DFT results

formula & space group & system & functional & density of states within about 0.4 eV of the Fermi energy [states/eV per atom] \\
\hline
AuGa$_2$Se$_4$ & P$\bar{4}$2m, #111 & neutral missing gold atom (v$_\text{Au}$), periodic cell with 28 atoms & r2SCAN & 0.228 \\
Ti3IrRh2 & P4/mmm & Hf substituting for Ti (next to 4 Ir, 4 Rh and 4 Ti), 1 in 12 & r2SCAN & 0.977 \\
TaW$_8$Mo$_3$ & C2/m, #12 & neutral tungsten-on-molybdenum antisite (W$_\text{Mo}$) (next to 1 Mo and 7 W), periodic cell with 36 atoms & GAM & 0.419 \\
Sc3Pd12Al & P4/mmm & neutral Al-on-Pd antisite (site 1 of 5), 32-atom cell & PBEsol & 0.494 \\
Ti2InN & R-3m & Ga substituting for In, 1 in 7 & PBEsol & 0.551 \\
Y2AuZn3Ga4 & P-4m2 & neutral C interstitial, 30-atom cell & HISS & 0.260 \\
NbW$_3$CN$_3$ & Cm, #8 & molybdenum-on-tungsten substitution (Mo$_\text{W}$) (next to 1 C and 5 N), 1 in every 9 substituted & PBEsol & 0.356 \\
AuCuSi & F$\bar{4}$3m, #216 & cobalt-on-copper substitution (Co$_\text{Cu}$), 1 in every 8 substituted & GAM & 0.405 \\